Calculations on wurtzite cadmium selenide (uniaxial [0001] strain of +0.5%) with GGA-PBE yield a mean transverse strain of -0.150 %.
With GGA-PBEsol, we obtain for TlLuS2 [R-3m] (+2% uniaxial strain along [0001]) a mean transverse strain of -0.526 %.